Calculated properties

isolated Mn adatom at the B-type step (triangular microfacet) on Ag(111) by transition-state theory on r²SCAN+rVV10 (remark: this method missed its lab check on barriers; the prefactor is assumed, and may be tenfold off; only a scale, as the barrier is under 3 kT) -> frequency per pathway of exchange descent at the step edge at 100 °C 1.2e+11 s⁻¹, frequency per pathway of exchange descent at the step edge at 250 °C 2.6e+11 s⁻¹, frequency per pathway of exchange descent at the step edge at 400 °C 3.9e+11 s⁻¹
amorphous In-Zn-O with In:Zn = 1:2, Zn atom (with a share of the trapped electrons; neighbours O at 1.91 and 1.98 Å; nearest metal Zn at 2.46 Å; 1.92 Å from the defect) at an O vacancy holding one H (charge -1; as H on metal; the missing O was bonded to 5 Zn; nearest metals Zn at 1.8 Å, Zn at 1.9 Å, Zn at 2.1 Å, Zn at 2.2 Å and Zn at 2.3 Å) by r2SCAN meta-GGA (remark: a learned potential made the glass; it may ionize in a larger cell; metals trap two of the electrons, and in HSE06 such forms are almost never as stable as charge +1) -> change in s-orbital occupation in the atomic sphere relative to the same atom in the defect-free structure 0.12
isolated In adatom on Re(0001) by transition-state theory on RPBE with r²SCAN+rVV10's prefactor (remark: the same calculation in r2SCAN+rVV10 missed its lab check on barriers; only a scale, as the barrier is under 3 kT) -> surface-diffusion hop rate per path, lowest-barrier direction, 25 °C 9e+10 s⁻¹, surface-diffusion hop rate per path, lowest-barrier direction, 100 °C 1.6e+11 s⁻¹, surface-diffusion hop rate per path, lowest-barrier direction, 250 °C 3e+11 s⁻¹, surface-diffusion hop rate per path, lowest-barrier direction, 400 °C 4.2e+11 s⁻¹
clean Ir(111), band of the Ir-H stretch of IrH bonded to 9 Ir (one mode per cell) at the reacting site after the step H2O → OH* + H* (H2O dissociates at a bond to H), cell area 1.0 nm² by GGA-PBEsol (remark: the product may have lower forms) -> average length of the stretching bonds 1.611 Å
hydroxylated bixbyite In$_{2}$O$_{3}$(111) substrate with 3.4 × 10¹⁴ bridging OH groups/cm², Cl atom (in Cl5Si2; bonded to Si; accepting an H bond from O) of the adsorbed product of the step O-H* + Si2Cl6 → O-Si(SiCl3)Cl2* + HCl (SiCl3 = trichlorosilyl), θ = 0.56 nm⁻² by PBEsol ΔSCF on r²SCAN+rVV10 geometries (remark: its lab check passed, but had no case like this; the product may have lower forms) -> Cl 2p3/2 core ionization energy (relative to the vacuum level of the surface with no adsorbate, calibrated using one experimental peak) 202.68 eV
Sr-doped polar orthorhombic Hf$_{0.75}$Zr$_{0.25}$O$_{2}$ (Pca2₁) with Sr on 3.12% of cation sites and charge-compensating vacancies on 1.56% of O sites, mechanically free, single SQS configuration Hf$_{23}$Zr$_{8}$SrO$_{63}$, uniform polarization flip, spacer layers turn polar and polar layers turn into spacers by GGA-PBEsol (remark: not checked against measurements) -> energy offset of the reversed-polarization state from the starting state, without dopant migration 20.8 meV per formula unit, ferroelectric polarization P$_{s}$ along c, half of the total reversal 2P_s 49.4 μC/cm²
magnesium oxide, complex of N replacing O and Al replacing Mg (NO–AlMg), charge +1, spin 1/2, about C2v symmetry, nucleus: N with 1 Al at 1.98 Å and 5 Mg at 2.15 to 2.24 Å, part of the defect and with the most spin by r²SCAN on HSE06 geometries -> quadrupolar coupling constant C$_{Q}$ for nitrogen-14 6.32 MHz, integrated spin magnetization in the atom's Voronoi volume 0.756 electrons
SiBCN (amorphous, 8 at% H, model formula Si$_{28}$B$_{24}$N$_{54}$C$_{8}$H$_{10}$), reaction B-C + CH3OH → B-OCH3 + H-C of one molecule with one B-C bond, at one 1.55 Å bond picked as typical, with the attacked B bonded to 2 N and 1 C, and the leaving C to 2 B and 2 Si at angles of 99°, 111° and 118° to the bond, in the product by r²SCAN+rVV10 (remark: the glass is a bond-switching model) -> d(B–C) between the attacked and leaving atoms 2.75 Å, distance from the molecule-derived O to the attacked B site 1.36 Å, separation between the incoming molecule's O and the transferred H 2.73 Å, C···H distance (leaving atom to transferred atom) 1.06 Å